## (01-12) surface of α-AlF3 at its pentacoordinate site, ligand transfer F* + AlCl(CH3)2 → Cl* + AlF(CH3)2, which hands Cl to a top Al atom (originally bonded to 5 F; already with 2 Cl in place of as many F), 1.92 nm^2 surface supercell
r²SCAN+rVV10 results
remark: not checked against measurements; other bonds change too; the ligand ends on another atom
reaction energy from the separated reactants to the separated products: 0.58 eV
energy change on desorption of the gaseous product: 1.63 eV

## otherwise clean AlSb(110) surface, reaction H* + H* → H2(g) (recombinative desorption) at two bonded surface atoms (Al-H and Sb-H), periodic surface cell, 1.61 nm²
HSE06-D3(BJ)//r²SCAN+rVV10 results
remark: not checked against measurements
ΔE_rxn (separated products): 0.16 eV
reaction energy ΔE before by-product desorption, products adsorbed: 0.03 eV
ΔE_des of the gaseous product: 0.13 eV

## fragmentation of adsorbed CHCHCHCHCH into CHCHCHCH and CH adspecies on Al-terminated Ni2Al3(10-11)
optB88-vdW//rev-vdW-DF2 results
remark: not checked against measurements
reaction energy at infinite separation of the adsorbed species: -0.66 eV

## H-covered AlN(0001)-(2×2) surface with N adatoms, reaction GeH4(g) + H* → GeH3* + H2(g) (exchange with a surface group; the molecule's H atom bonds to the surface group's H atom, and the rest of the molecule stays on the surface) at a surface N adatom, periodic surface cell, 1.00 nm²
HSE06-D3(BJ)//r²SCAN+rVV10 results
remark: not checked against measurements; the product isn't quite the equation's
reaction energy ΔE, separated reactants → adsorbed products (before desorption): 2.20 eV